Compound; Space group; Functional; Formation energy per atom [eV/atom]
tetragonal MgCrSi4O10; No. 130; r²SCAN+U; -2.94
Na4CuAuP2; C2/m; r2SCAN meta-GGA; -0.53
MgHfZr2N4; P2/m; r2SCAN meta-GGA; -1.78
Ag2In; I4/mmm; r2SCAN meta-GGA; -0.03
monoclinic Sr2IF3; No. 12; r2SCAN meta-GGA; -3.64
trigonal Ag4GaAl7; No. 164; r2SCAN meta-GGA; 0.00
Ca13Ga14; C2/m; r2SCAN meta-GGA; -0.52
rhombohedral BaYS2; No. 160; r²SCAN+rVV10; -2.29
Sc2VGaN; P4/mmm; r2SCAN meta-GGA; -1.10
hexagonal Hf3Zr3FeSn2; No. 189; r2SCAN meta-GGA; -0.38
orthorhombic ZrCo6Ga6; No. 71; r2SCAN meta-GGA; -0.29
orthorhombic La2Cu2Au3; No. 63; r2SCAN meta-GGA; -0.60
monoclinic Cu3Fe2(SeO3)6; No. 14; r²SCAN+U; -1.04
orthorhombic LaRuSb3; No. 57; r²SCAN+rVV10; -0.71
tetragonal ZrIrPtIn; No. 119; r2SCAN meta-GGA; -0.80
trigonal SrNbSbO6; No. 163; r2SCAN meta-GGA; -2.55
Ba2IrAuGe; P4/nmm; r2SCAN meta-GGA; -0.66
orthorhombic BaYCuTeSe2; No. 63; r²SCAN+rVV10; -1.70
Ba6Cu2Al; Immm; r2SCAN meta-GGA; -0.02
orthorhombic Ti3Ta2Al3; No. 71; r2SCAN meta-GGA; -0.32
hexagonal Nb4InGaC2; No. 187; r2SCAN meta-GGA; -0.56
rhombohedral Mn3SnCl8; No. 166; r²SCAN+U+rVV10; -1.47
Y4NiTeSe2; P2/m; r²SCAN+rVV10; -1.46
rhombohedral Ti3Fe8Ga; No. 160; r2SCAN meta-GGA; -0.18
tetragonal Y4Rh3Zn; No. 123; r2SCAN meta-GGA; -0.73
CeScNi2Ge2; P-3m1; r2SCAN meta-GGA; -0.82
hexagonal RbCmS2; No. 194; r²SCAN+rVV10; -2.06
orthorhombic Y2Pt4Ga3; No. 64; r2SCAN meta-GGA; -1.10
monoclinic Ru5Ir7; No. 8; r2SCAN meta-GGA; -0.03
SrZn2P2; I4/mmm; r2SCAN meta-GGA; -0.75
monoclinic C9H10BrNO; No. 9; r²SCAN+rVV10; -0.11
monoclinic La2Rh6Sb; No. 12; r2SCAN meta-GGA; -0.61